| Compound | Symmetry | Case | Functional | Remark | Result |
|---|---|---|---|---|---|
| Al7BN8 | Cm, monoclinic | substitutional ruthenium impurity at the aluminum site (Ru_Al), ordered compound, not a random alloy, Wyckoff site 4b, 4 × N at d_avg = 1.90 Å | DD-RSH-CAM | - | PL band width W(300 K) for electron capture by the +1 state 0.70 eV |
| ordered AlSb0.5As0.5 | P-4m2, tetragonal | substitutional calcium impurity at the aluminum site (Ca_Al), ordered alloy | HSE06 | not converged with the cell's size; a lower state may be missing; not checked against measurements | PL band width W(300 K) for electron capture by the 0 state 0.28 eV |